Calculated properties

cubic Br3HgK (space group Pm-3m)
functional: LDA
volume: 32.1 Å³ per atom

Mn4P3 (space group C2/m)
functional: r2SCAN
magnetic moment per atom: 1.60 μB per atom